tetragonal ordered Sn0.5Ge0.5O in P4/nmm, No. 129, (001) plane strained biaxially by +0.75% by rVV10 → energy relative to the unstrained cell 0.985 meV/atom, mean in-plane stress, positive in tension 1.244 GPa
monoclinic Sc2BiFeO6 in Cm, No. 8 by LAK (remark: doubtful: it includes the strain energy of another functional's geometry) → formation energy -2.6 eV/atom